## Co2Mn8C [#47]
r²SCAN results
heat of formation: 0.0 eV atom⁻¹

## SrPd3B [Pm-3m]
r²SCAN results
heat of formation: -0.5 eV atom⁻¹

## Al2ZnNb [#123]
r²SCAN results
heat of formation: -0.3 eV atom⁻¹

## CeBa2NaF8 [#119]
r²SCAN+U results
heat of formation: -4.1 eV atom⁻¹

## Rb5N2I4 [P2/m]
r²SCAN+rVV10 results
heat of formation: -1.3 eV atom⁻¹

## Cu2IrNi3 [#70]
r²SCAN results
heat of formation: 0.1 eV atom⁻¹

## Ga2PdLa [#65]
r²SCAN results
heat of formation: -0.8 eV atom⁻¹

## InLa6Te5 [#12]
r²SCAN+rVV10 results
heat of formation: -1.7 eV atom⁻¹

## Sn4Al2La3 [#12]
r²SCAN results
heat of formation: -0.6 eV atom⁻¹

## PtNiSc2 [#123]
r²SCAN results
heat of formation: -0.9 eV atom⁻¹

## Os2GdB2 [#70]
r²SCAN results
heat of formation: -0.5 eV atom⁻¹

## Pd4SiAs [#62]
r²SCAN results
heat of formation: -0.6 eV atom⁻¹